Computed values

At the r2SCAN level, Sc3S (Cmcm) shows an αV/3 at 100 K of 7.1 10⁻⁶/K, an αV/3 at 200 K of 11.2 10⁻⁶/K, an αV/3 at 300 K of 12.4 10⁻⁶/K, an αV/3 at 400 K of 12.8 10⁻⁶/K, an αV/3 at 500 K of 13.1 10⁻⁶/K and an αV/3 at 700 K of 13.3 10⁻⁶/K.

According to r²SCAN+rVV10, Th3P4-type La3Se4 has an αV/3 at 1000 K of 16.1 10⁻⁶/K.

According to r²SCAN+rVV10, ordered AlSb0.5As0.5 (I-42d, tetragonal) has an αV/3 at 100 K of 0.9 10⁻⁶/K, an αV/3 at 200 K of 3.5 10⁻⁶/K, an αV/3 at 300 K of 4.5 10⁻⁶/K, an αV/3 at 400 K of 5.0 10⁻⁶/K, an αV/3 at 500 K of 5.2 10⁻⁶/K and an αV/3 at 700 K of 5.4 10⁻⁶/K.

According to r2SCAN, L12 Ni3Ge (Pm-3m) has an αV/3 at 1000 K of 13.4 10⁻⁶/K and an αV/3 at 1300 K of 13.5 10⁻⁶/K.

At the r2SCAN level, Co (Fm-3m) shows an αV/3 at 100 K of 4.6 10⁻⁶/K, an αV/3 at 200 K of 7.7 10⁻⁶/K, an αV/3 at 300 K of 8.5 10⁻⁶/K, an αV/3 at 400 K of 8.9 10⁻⁶/K, an αV/3 at 500 K of 9.0 10⁻⁶/K and an αV/3 at 700 K of 9.1 10⁻⁶/K. Measurements on it find a linear thermal expansion coefficient of 12.3 10⁻⁶/K (β (fcc), polycrystal, 293 K, β-phase retained at room temperature).

According to r2SCAN, Hf2(CN2)N2 (P-3m1) has an αV/3 at 1000 K of 8.5 10⁻⁶/K and an αV/3 at 1300 K of 8.6 10⁻⁶/K.

According to r2SCAN, BeSiAsP (Cc, monoclinic) has an αV/3 at 100 K of 0.9 10⁻⁶/K, an αV/3 at 200 K of 3.4 10⁻⁶/K, an αV/3 at 300 K of 5.0 10⁻⁶/K, an αV/3 at 400 K of 5.9 10⁻⁶/K, an αV/3 at 500 K of 6.3 10⁻⁶/K and an αV/3 at 700 K of 6.8 10⁻⁶/K.

At the r2SCAN level, Ge(SeO3)2 (Pa-3, cubic) shows an αV/3 at 1000 K of 10.7 10⁻⁶/K and an αV/3 at 1300 K of 10.9 10⁻⁶/K.